Calculated properties

According to DFT (PBEsol), V2FeNi3 in P4/mmm (on the lattice of Mn2FeNi3) has a magnetic moment per atom of 0.49 μB per atom. At the HISS level, Pd2Cu13 in P-1 (+1.5% biaxial strain parallel to (001)) shows a calculated energy gap of 0.00 eV. According to MACE-MPA-0 (machine-learned potential), SrPbMo2O8 in I-4 (uniaxial strain ε = +0.8% along [001]) has a strain energy of 0.196 meV atom⁻¹ and a σ_uniaxial (tensile > 0) of 0.516 GPa. According to DFT (PBEsol), W2Co3Cu in R-3m has a magnetic moment per atom of 0.22 μB per atom. According to DFT (PBEsol), Sm4SnPTe2 in P2/m (fixed La4SnPTe2 cell) has a D(E) averaged from about 0.2 eV below to about 0.2 eV above E_F of 5.039 states/eV per atom, a DOS spin polarization near E_F of 87.85 % and a largest atomic spin magnetic moment of 5.510 μB. At the EAM (force field) level, Co2PtAl4 in Imm2 (remark: doubtful: it relaxed to a cell whose proportions differ from the given one's by over 8%) shows a Voigt–Reuss–Hill shear modulus of 48.68 GPa, a Hill Young's modulus E_H of 128.8 GPa, a VRH Poisson's ratio of 0.323, a speed of sound (longitudinal, polycrystalline) of 5.181 km s⁻¹, a polycrystalline transverse sound velocity of 2.651 km s⁻¹ and a Debye temperature from elastic constants of 363.3 K. According to SevenNet-l3i5 (machine-learned potential), KAgO2 in Cmcm has an average volume per atom of 20.2 Å³/atom. At the HSE06 hybrid DFT level, NbMo8 in I4/mmm (+0.5% biaxial strain parallel to (001)) shows a calculated energy gap of 0.00 eV.